Calculated properties

## NbSTe in P3m1, on the lattice of VSTe
PBEsol+SOC results
D(E) averaged from about 0.2 eV below to about 0.2 eV above EF: 0.794 states/eV per atom

## RbMgInBr6 in P312, No. 149
r2SCAN results
remark: doubtful
hole conductivity effective mass (directional harmonic mean): 1.688 m_e